Calculated properties

Within r²SCAN, Ru2WAl in P4/mmm is found to have a nearest neighbours (Ru–Al) of 2.59 Å and a nearest neighbours (Ru–W) of 2.67 Å.

Within r²SCAN, Ba3RuO6 in P21/c is found to have a nearest neighbours (Ru–O) of 1.91 Å and a nearest neighbours (Ba–O) of 2.54 Å.

Mn3Ni4Zn in R-3m was studied in r²SCAN, where its nearest neighbours (Mn–Ni) equals 2.49 Å and its nearest neighbours (Ni–Zn) equals 2.52 Å.

ZnInGaTe4 in I-4 was studied in r²SCAN+rVV10, where its nearest neighbours (Ga–Te) equals 2.63 Å, its nearest neighbours (Zn–Te) equals 2.65 Å and its nearest neighbours (In–Te) equals 2.80 Å.